β-Si₃N₄ (space group P6₃/m, #176), point defect Agᵢ; HSE06; minimum Ag–N interatomic distance in charge state 0: 2.53 Å; minimum Ag–Si interatomic distance in charge state -1: 2.61 Å; minimum Ag–N interatomic distance in charge state -3: 2.55 Å